Simulation summary

| Formula | Case | Method | Remark | Energy relative to the bulk rutile (P42/mnm) phase and free HF at 0 K [meV per cation] |
|---|---|---|---|---|
| free-standing TiO2 in the rutile structure (P42/mnm, (110) slab, thickness = 4 cation layers) | 2×1 surface unit cell, area 38 Å², HF adsorbed on both sides, 4 on each | r2SCAN+rVV10 | not checked against measurements; these methods wrongly put other TiO2 phases below rutile | -272.8 |